At the DFT (PBEsol) level, Mg-substituted BaZrO3 perovskite (1 Mg replacing Zr, 1 O vacancy, 8-f.u. cell) (lowest-energy config. found, zero-stress cell, s.g. Cm, pc axes a ≤ b ≤ c, monodomain, const. strain, 0 K) (remark: not checked against measurements; functionals disagree on whether it's polar; the cell is polar, so this may be a frozen ferroelectric's response) shows a dielectric constant along c between fields of ±1 MV/cm of 51.3, a P_ind (1 MV/cm, c axis, stiffer polarity) of 4.42 μC cm⁻², an energy storage density at 1 MV/cm in the stiffer direction along the c axis of 2.20 J/cm³, an induced polarization at 1 MV/cm in the softer direction along the c axis of 4.49 μC cm⁻² and a stored energy density at 1 MV/cm along c (softer field polarity) of 2.23 J/cm³.
According to DFT (PBEsol), perovskite-phase SrTiO3 with Ba occupying 4 of the Sr sites in 8 formula units (one quasi-random cell, (110) film clamped to the lattice of SrRuO3, space group Cc, pseudocubic axes a ≤ b, single domain at 0 K and fixed strain) (remark: the same calculation in r2SCAN+rVV10 missed its lab check; functionals give different space groups; for one orientation of the dopants; seems to include a switch that may be irreversible; the cell is polar, so this may be a frozen ferroelectric's response; omits the quantum motion that keeps real SrTiO3 non-polar) has an out-of-plane dielectric constant between fields of ±1 MV/cm of 363, an induced polarization along the film normal at E = 1 MV/cm (stiffer bias polarity) of 5.15 μC cm⁻² and an energy density ∫E dP on charging to 1 MV/cm in the stiffer of the two out-of-plane directions of 2.45 J/cm³.
At the DFT (PBEsol) level, a (111) superlattice of rock-salt SrO and BaO (2 and 2 cation planes in turn, stress-free, space group R-3m, pseudocubic axes a ≤ b ≤ c, single domain at 0 K and fixed strain) (remark: not checked against measurements) shows a secant permittivity along the layer normal between ±1 MV/cm of 35.7, an induced dipole moment per unit volume perpendicular to the layers at 1 MV/cm of 3.07 μC cm⁻² and an energy storage density at 1 MV/cm perpendicular to the layers of 1.53 J/cm³.
At the r²SCAN+rVV10 with PBEsol's Born charges and ε∞ level, a (110) superlattice of perovskite SrTiO3 and SrZrO3 (2 and 2 cation planes in turn, stress-free, space group Pc, pseudocubic axes a ≤ b, single domain at 0 K and fixed strain) (remark: this method missed its lab check; the cell is polar, so this may be a frozen ferroelectric's response; omits the quantum motion that keeps real SrTiO3 non-polar) shows a secant permittivity along the layer normal between ±1 MV/cm of 70.3, an induced dipole moment per unit volume perpendicular to the layers at 1 MV/cm of 6.13 μC cm⁻² and an energy storage density at 1 MV/cm perpendicular to the layers of 3.04 J/cm³.
At the DFT-LDA level, a (111) superlattice of rock-salt MgO and ZnO (2 and 1 cation planes in turn, stress-free, space group P-3m1, pseudocubic axes a ≤ b ≤ c, single domain at 0 K and fixed strain) (remark: not checked against measurements; r2SCAN+rVV10 misses the rise in permittivity seen in real (Be,Mg)O films) shows a secant permittivity along the layer normal between ±1 MV/cm of 11.9, an induced dipole moment per unit volume perpendicular to the layers at 1 MV/cm of 0.96 μC cm⁻² and an energy storage density at 1 MV/cm perpendicular to the layers of 0.48 J/cm³.
At the r²SCAN+rVV10 with PBEsol's Born charges and ε∞ level, perovskite CaTiO3 with 1 Cd for Ca in 8 formula units (stress-free, space group Pm, pseudocubic axes a ≤ b ≤ c, single domain at 0 K and fixed strain) (remark: this method missed its lab check; the perovskite cell's tilts and polarity may come from its cation order; the cell is polar, so this may be a frozen ferroelectric's response; r2SCAN+rVV10 overestimates undoped CaTiO3's permittivity) shows an effective dielectric constant along the a axis over a ±1 MV/cm field range of 155, an a-axis polarisation induced by a field of 1 MV/cm of 13.60 μC cm⁻² and an energy storage density at 1 MV/cm along the a axis of 5.88 J/cm³.
According to DFT (PBEsol), rutile TiO2 with 1 Zn for Ti and 1 W for Ti in 16 formula units (lowest arrangement found, stress-free, space group Fmm2, the ideal rutile cell's axes a ≤ b, single domain at 0 K and fixed strain) (remark: the same calculation in r2SCAN+rVV10 missed its lab check; the cell is polar, so this may be a frozen ferroelectric's response; its symmetry isn't settled; undoped rutile TiO2 comes out much too soft) has a b-axis relative permittivity between −1 and +1 MV/cm of 240, an electric-field-induced polarisation in the b direction under 1 MV/cm of 21.13 μC cm⁻² and a W_st (1 MV/cm, E ∥ b) of 6.99 J/cm³.
According to DFT (PBEsol), KNbO3 (perovskite) (fully relaxed, space group R3m, pseudocubic a ≤ b ≤ c, single-domain response at constant strain, 0 K) (remark: the same calculation in r2SCAN+rVV10 missed its lab check; the cell is polar, so this may be a frozen ferroelectric's response; one mode may be slightly unstable) has a b-axis relative permittivity between −1 and +1 MV/cm of 49.9, a change in b-axis polarization from 0 to 1 MV/cm, for the stiffer sign of the field of 3.45 μC cm⁻², a W_st (1 MV/cm, E ∥ b, stiffer sense) of 1.65 J/cm³, a b-axis polarisation at 1 MV/cm relative to zero field (softer sense) of 5.21 μC cm⁻² and a stored energy density at 1 MV/cm along the b axis for the softer field polarity of 2.87 J/cm³.
At the DFT-LDA level, perovskite-phase BaTiO3 with Pb occupying 2 of the Ba sites in 8 formula units (single special quasi-random structure, zero-stress relaxed, space group Cm (No. 8), pseudocubic axes with a ≤ b ≤ c, monodomain, 0 K, constant-strain conditions) (remark: the same calculation in r2SCAN+rVV10 missed its lab check; seems to include a switch that may be irreversible; the cell is polar, so this may be a frozen ferroelectric's response) shows a b-axis relative permittivity between −1 and +1 MV/cm of 258, a change in b-axis polarization from 0 to 1 MV/cm, for the stiffer sign of the field of 11.30 μC cm⁻², a W_st (1 MV/cm, E ∥ b, stiffer sense) of 4.64 J/cm³, a b-axis polarisation at 1 MV/cm relative to zero field (softer sense) of 34.21 μC cm⁻² and a stored energy density at 1 MV/cm along the b axis for the softer field polarity of 6.30 J/cm³.
According to r²SCAN+rVV10 with PBEsol's Born charges and ε∞, TiO2 (anatase, 16 f.u.) with In on 1 of the Ti sites and Cl on 1 of the O sites (lowest-energy arrangement found, σ = 0, space group Pm, anatase reference axes with a ≤ b, monodomain at 0 K, constant strain) (remark: this method missed its lab check; the cell is polar, so this may be a frozen ferroelectric's response) has a b-axis relative permittivity between −1 and +1 MV/cm of 81.9, an electric-field-induced polarisation in the b direction under 1 MV/cm of 7.16 μC cm⁻² and a W_st (1 MV/cm, E ∥ b) of 3.38 J/cm³.
According to DFT-LDA, perovskite BaZrO3 with 2 Y for Zr and 1 O vacancy in 8 formula units (lowest arrangement found, stress-free, space group Pmm2, pseudocubic axes a ≤ b ≤ c, single domain at 0 K and fixed strain) (remark: not checked against measurements; the cell is polar, so this may be a frozen ferroelectric's response) has an effective dielectric constant along the a axis over a ±1 MV/cm field range of 43.3, an a-axis polarisation induced by a field of 1 MV/cm of 3.75 μC cm⁻² and an energy storage density at 1 MV/cm along the a axis of 1.87 J/cm³.
According to r²SCAN+rVV10 with PBEsol's Born charges and ε∞, rutile TiO2 with 2 Zn for Ti and 4 Ta for Ti in 12 formula units (lowest arrangement found, stress-free, space group Cmmm, the ideal rutile cell's axes a ≤ b, single domain at 0 K and fixed strain) (remark: this method missed its lab check; undoped rutile TiO2 comes out much too soft) has a b-axis relative permittivity between −1 and +1 MV/cm of 116, an electric-field-induced polarisation in the b direction under 1 MV/cm of 10.20 μC cm⁻² and a W_st (1 MV/cm, E ∥ b) of 4.76 J/cm³.
At the r²SCAN+rVV10 with PBEsol's Born charges and ε∞ level, a BaTiO3-based perovskite alloy with 2 Na on the Ba sublattice and 2 Ta on the Ti sublattice per 8 formula units (single special quasi-random structure, zero-stress relaxed, space group Cm (No. 8), pseudocubic axes with a ≤ b ≤ c, monodomain, 0 K, constant-strain conditions) (remark: this method missed its lab check; seems to include a switch that may be irreversible; the cell is polar, so this may be a frozen ferroelectric's response) shows a b-axis relative permittivity between −1 and +1 MV/cm of 203, a change in b-axis polarization from 0 to 1 MV/cm, for the stiffer sign of the field of 5.64 μC cm⁻² and a W_st (1 MV/cm, E ∥ b, stiffer sense) of 2.71 J/cm³.
According to r²SCAN+rVV10 with PBEsol's Born charges and ε∞, Ruddlesden-Popper Ba4Zr3O10 ((001) film at +2% biaxial strain, space group Cmce, the ideal Ruddlesden-Popper cell's axes a ≤ b, single domain at 0 K and fixed strain) (remark: not checked against measurements) has an out-of-plane dielectric constant between fields of ±1 MV/cm of 24.2, a change in out-of-plane polarization from 0 to 1 MV/cm of 2.05 μC cm⁻² and a dielectric energy storage density under a field of 1 MV/cm perpendicular to the film of 1.02 J/cm³.
According to DFT (PBEsol), an anatase TiO2 supercell of 16 formula units with 1 Y and 1 Sb substituting for Ti (lowest in energy of the arrangements tried, relaxed to σ_ij = 0, C2 space group, ideal anatase frame with a ≤ b, one domain, fixed-strain response at 0 K) (remark: the same calculation in r2SCAN+rVV10 missed its lab check; seems to include a switch that may be irreversible; the cell is polar, so this may be a frozen ferroelectric's response) has a b-axis relative permittivity between −1 and +1 MV/cm of 82.2, a change in b-axis polarization from 0 to 1 MV/cm, for the stiffer sign of the field of 4.87 μC cm⁻², a W_st (1 MV/cm, E ∥ b, stiffer sense) of 2.41 J/cm³, a b-axis polarisation at 1 MV/cm relative to zero field (softer sense) of 9.50 μC cm⁻² and a stored energy density at 1 MV/cm along the b axis for the softer field polarity of 2.88 J/cm³.